Computed values

InZnAs in F-43m
functional: SevenNet-l3i5 (machine-learned potential)
remark: without LO-TO splitting
ω_max(Γ): 110 1/cm